First-principles data

According to rev-vdW-DF2, the band of the torsion of OH bonded to Si (one mode per cell) at the reacting site after the step Mg-O-H* + Hf(NMe2)4 → Mg-O-Hf(NMe2)3* + HNMe2 (earlier: MgCp2 binds at O-H and loses Cp as CpH, then H2O replaces the grafted group's Cp with OH, releasing CpH) on SiO2(101) (α-cristobalite, 4.9 single silanols/nm²) (simulation cell of 1.6 nm²) (remark: such values missed their lab check in r2SCAN+rVV10; the product may have lower forms) has a harmonic wavenumber of 934 cm-1.